We ran PET-OMat-S (machine-learned potential) on CuIn4 [Im-3m] and found that its energy of formation is 0.09 eV/atom.
When Nb2VCr2N5 [No. 160] is calculated with PBEsol, the energy of formation is -0.93 eV/atom.
We ran MACE-MPA-0 (machine-learned potential) on AgAlGeO4 [No. 5] and found that its energy of formation is -1.93 eV/atom.
We ran r2SCAN on K3InH2F4 [C2/m] and found that its energy of formation is -2.09 eV/atom.
When Ba2Sc2Sn2O [No. 139] is calculated with LAK (remark: doubtful: it includes the strain energy of another functional's geometry), the energy of formation is -1.37 eV/atom.
When LiSnH [No. 11] is calculated with BEEF-vdW, the energy of formation is -0.09 eV/atom.
When strontium metaniobate (SrNb2O6) [No. 51] is calculated with MACE-MPA-0 (machine-learned potential), the energy of formation is -2.86 eV/atom.
We ran OFR2 on CuSi2 [No. 225] and found that its energy of formation is 0.22 eV/atom.
We ran MS0 on Ru4Ni5 [I4/mmm] (remark: doubtful: it includes the strain energy of another functional's geometry) and found that its energy of formation is 0.19 eV/atom.
When InGa2Se3 [No. 12] is calculated with PET-OMAD-S+D3(BJ) (machine-learned potential), the energy of formation is -0.46 eV/atom.
We ran revTPSS on Ni7AuSn8 [P-3m1] (remark: doubtful: it includes the strain energy of another functional's geometry) and found that its energy of formation is -0.28 eV/atom.
When Hf2SnSe6 [No. 12] is calculated with LDA (remark: doubtful: it includes the strain energy of another functional's geometry), the energy of formation is -0.97 eV/atom.
We ran LDA on InCuBi2O2S2 [No. 115] and found that its energy of formation is -0.67 eV/atom.
When ordered Cd0.4Zn0.6S0.6Se0.4 [No. 166] is calculated with vdW-DF (remark: doubtful: it includes the strain energy of another functional's geometry), the energy of formation is -0.58 eV/atom.
When Mo2SnS3Se3 [P3m1] is calculated with LDA (remark: doubtful: it includes the strain energy of another functional's geometry), the energy of formation is -0.54 eV/atom.
We ran PBEsol on Hg3PI3 [No. 6] and found that its energy of formation is -0.31 eV/atom.
We ran SevenNet-0+D3(BJ) (machine-learned potential) on As3S3O2 [No. 139] and found that its energy of formation is -0.38 eV/atom.
When SrB2S4 [R-3] is calculated with PET-MAD-S 1.6 (machine-learned potential), the energy of formation is -1.13 eV/atom.
When ordered InAl0.5Ga2.5P3Bi [No. 6] is calculated with PET-MAD-S 1.6 (machine-learned potential), the energy of formation is -0.27 eV/atom.
We ran HSE06 on BaSn [No. 194] (remark: doubtful: it includes the strain energy of another functional's geometry) and found that its energy of formation is -0.52 eV/atom.
We ran MS0 on Co3Ir2Si5 [No. 12] (remark: doubtful: it includes the strain energy of another functional's geometry) and found that its energy of formation is -0.25 eV/atom.
We ran r2SCAN+D3(BJ) on SrPtCl6 [No. 166] and found that its energy of formation is -1.47 eV/atom.
When CoPdHf3Si4 [No. 8] is calculated with rMS-RPBEl (remark: doubtful: it includes the strain energy of another functional's geometry), the energy of formation is -0.71 eV/atom.
When Ag2In3Sn [No. 12] is calculated with PBEsol, the energy of formation is 0.04 eV/atom.